rev-vdW-DF2//r²SCAN+rVV10 predicts that MoOCl4 adsorbed on a full inhibitor layer of acetic acid (bound by AcOH + OH* → C2H3O2* + H2O; 3.4 per nm²), less one molecule per cell, on amorphous SiO2 with 4.1 OH per nm² (1.45 nm² cell) (remark: not checked against measurements; one patch of a glass that a learned potential made; the slab has a lower form) has a molecular adsorption energy (negative if bound) of -0.80 eV.